r2SCAN+rVV10 run on MgAl2O4 in the amorphous state, one H2O molecule, lowest-energy interstitial site of one cell, centre 1.96 Å from the nearest pristine host atom, shortest contact with the host H···O 1.49 Å (remark: not checked against measurements; a learned potential made the glass; for the intact gas, which may also react with the glass) finished: solution energy E_sol (gas-phase reference, negative = bound) = -0.52 eV, E_sol(with ZPE) − E_sol(without ZPE) = 0.13 eV
PBEsol ΔSCF on r2SCAN+rVV10 geometries run on (111) facet of Y2O3 in the bixbyite structure, hydroxylated to 3.1 bridging OH per nm², N atom (in C6H18N3Ti; bonded to 2 C and Ti) of the adsorbed product of the step O-H* + Ti(NMe2)4 → O-Ti(NMe2)3* + HNMe2, surface coverage 0.52 nm⁻² (remark: not checked against measurements; the product may have lower forms) finished: N 1s binding energy shift relative to N bonded to 2 C and Ti in gas-phase TDMAT = -0.47 eV
RPBE on r2SCAN geometries run on titanium [P6_3/mmc, no. 194], Be dissolved (remark: the same calculation in r2SCAN missed its lab check) finished: equilibrium activation enthalpy of interstitial diffusion, with its most stable site as the zero of energy = 1.80 eV
r2SCAN+rVV10//rev-vdW-DF2 run on reaction Me-amd* → CH3CNCH3* + CH3N* on Al-terminated NiAl(100), Me-amd: N,N'-dimethylacetamidinate (remark: the same calculation in rev-vdW-DF2 missed its lab check) finished: transition-state energy relative to the adsorbed reactant = 0.25 eV